DFT results

* trigonal Cd5HgS6 (cadmium mercury sulfide) [P3m1, trigonal]: SOGGA11-X calculated smallest direct gap 3.424 eV
* BeHg3Te4 [I-42m]: HSE06 calculated smallest direct gap 0.792 eV
* chalcostibite CuSbS2, (001) biaxial strain, ε = -1.6%: HSE06 calculated smallest direct gap 1.857 eV, energy relative to the unstrained cell 3.394 meV/atom, mean in-plane stress, positive in tension -1.691 GPa; vs experimental value: unstrained CuSbS2 (Pnma): smallest direct gap = 1.6 eV (300 K, optical absorption)
* rhombohedral CdPb3SeTe3 [R3m, rhombohedral]: r²SCAN0 calculated smallest direct gap 1.888 eV